Simulation summary

- anatase titania, Fe substitutional on Ti, charge +1, spin 3/2, about D2d symmetry, nucleus: Ti with 6 O at 1.88 to 2.01 Å, 3.04 Å from the atom with the most spin, mean of 4 alike: PBEsol on HSE06 geometries (remark: not checked against measurements; a lower, rearranged state exists) nuclear quadrupole coupling constant C_Q of ⁴⁷Ti 7.38 MHz